According to DFT (PBEsol), CsRbLi₂SiO₄ (No. 2) has an alloy formation enthalpy from the P1̄ parent compounds Rb₂Li₂SiO₄ and Cs₂Li₂SiO₄ of -4.348 meV/atom.